DFT results

[HSE06 hybrid DFT] Tl2Li3Br5 in C2/m: harmonic mean of the directional hole effective masses = 0.656 m₀
[r2SCAN meta-GGA] ordered BaSe0.5S2.5 in C2: harmonic mean of the directional hole effective masses = 0.860 m₀, maximum zone-centre phonon frequency ω_max of the modelled cell = 472.9 1/cm
[DFT (PBEsol)] AgInSnS4 in I-4: harmonic mean of the directional hole effective masses = 0.370 m₀, G_VRH = 15.71 GPa, E_VRH = 39.92 GPa, c11 = 39.78 GPa, c12 = 21.09 GPa
[EV93] Cd3PbSeTe3 in Pmm2 (remark: doubtful): harmonic mean of the directional hole effective masses = 1.676 m₀